DFT results

Within HSE06 on r2SCAN geometries, an O atom (bonded to 2 In and 1 Zn; 3.89 Å from the defect) at an O vacancy (charge +2; the missing O was bonded to 1 In, 1 Ga and 1 Zn; nearest metals In at 2.6 Å, Zn at 2.9 Å and Zn at 3.4 Å) in underdense amorphous InGaZnO4 of density 5.24 g/cm³ (remark: such values missed their lab check; a learned potential made the glass; includes a lasting rearrangement of the glass) is found to have a nuclear quadrupole coupling constant C_Q of ¹⁷O of 4.76 MHz.